[DFT-r2SCAN] orthorhombic MgGeN2: u_rms(Mg) along a at 298 K = 0.070 angstrom, RMS atomic displacement (Mg, b axis, 298 K) = 0.067 angstrom, rms displacement of Mg along c at 298 K = 0.074 angstrom, u_rms(Ge) along a at 298 K = 0.054 angstrom, RMS atomic displacement (Ge, b axis, 298 K) = 0.055 angstrom, rms displacement of Ge along c at 298 K = 0.055 angstrom
[DFT-r2SCAN] Y3ONTe2 (Pnma, no. 62): u_rms(Y) along a at 298 K = 0.087 angstrom, RMS atomic displacement (Y, b axis, 298 K) = 0.083 angstrom, rms displacement of Y along c at 298 K = 0.084 angstrom, u_rms(O) along a at 298 K = 0.090 angstrom, RMS atomic displacement (O, b axis, 298 K) = 0.078 angstrom, rms displacement of O along c at 298 K = 0.084 angstrom
[DFT-r2SCAN] cuspidine (Ca4Si2O7F2): u_rms(O) along a at 298 K = 0.097 angstrom, RMS atomic displacement (O, b axis, 298 K) = 0.097 angstrom, rms displacement of O along c at 298 K = 0.110 angstrom, u_rms(F) along a at 298 K = 0.099 angstrom, RMS atomic displacement (F, b axis, 298 K) = 0.097 angstrom, rms displacement of F along c at 298 K = 0.092 angstrom
[r²SCAN+rVV10] GaAgLa2Se5 (Cmc21, no. 36): u_rms(Ga) along a at 298 K = 0.094 angstrom, RMS atomic displacement (Ga, b axis, 298 K) = 0.115 angstrom, rms displacement of Ga along c at 298 K = 0.095 angstrom, u_rms(Se) along a at 298 K = 0.099 angstrom, RMS atomic displacement (Se, b axis, 298 K) = 0.105 angstrom, rms displacement of Se along c at 298 K = 0.100 angstrom